Computed values

[optB88-vdW//r2SCAN+rVV10] non-crystalline SiO₂ with 4.1 surface OH groups per square nanometer, reaction [CHO2]* + Ru(tmm)(CO)3 → [CHO2]Ru(tmm)(CO)2* + CO (Ru(tmm)(CO)3 = tricarbonyl(trimethylenemethane)ruthenium) at a full inhibitor layer of HCOOH (bound by HCOOH + OH* → CHO2* + H2O; 4.1 per nm²), 1.45 nm² of surface per supercell (remark: not checked against measurements; an unconfirmed saddle; one patch of a glass that a learned potential made; the slab has a lower form): saddle-point energy relative to the isolated reactants = 1.22 eV, activation barrier relative to the adsorbed state = 1.91 eV
[optB88-vdW//r2SCAN+rVV10] bare Ru(0001), reaction Ru(EtCp)(NC4H4) → C11H12NRu* + H* (by C-H scission; Ru(EtCp)(NC4H4) = (ethylcyclopentadienyl)(pyrrolyl)ruthenium) at a full inhibitor layer of acetic acid (bound by AcOH → C2H3O2* + ½ H2; 7.6 per nm²), less one molecule per cell,, 1.57 nm² cell (remark: not checked against measurements; the top may be a constrained point on the way into the layer): saddle-point energy relative to the isolated reactants = 1.18 eV, activation barrier relative to the adsorbed state = 1.97 eV, shift of the transition-state energy by the inhibitor, inhibited less uninhibited surface, each at its best site = 4.11 eV
[r2SCAN+rVV10] NH₂/NH-terminated amorphous Si₃N₄ (4.3 NH₂/nm², 4.3 NH/nm²), reaction N-H* + HfCp(NMe2)3 → N-Hf(C5H5)(NMe2)2* + HNMe2 (HfCp(NMe2)3 = (cyclopentadienyl)tris(dimethylamido)hafnium) at a full inhibitor layer of hexafluoroacetylacetone (enol) (bound by Hhfac + NH2* → C5HO2F6* + NH3; 1.7 per nm²), less one molecule per cell,, 1.16 nm² of surface per supercell (remark: not checked against measurements; its edge-sharing tetrahedra may be unusually reactive; one patch of a glass that a learned potential made; the slab has a lower form): saddle-point energy relative to the isolated reactants = -0.45 eV, activation barrier relative to the adsorbed state = 0.72 eV, shift of the transition-state energy by the inhibitor, inhibited less uninhibited surface, each at its best site = 0.03 eV, reaction energy from the separated reactants to the adsorbed products = -1.09 eV, energy of the separated products relative to the separated reactants = -0.62 eV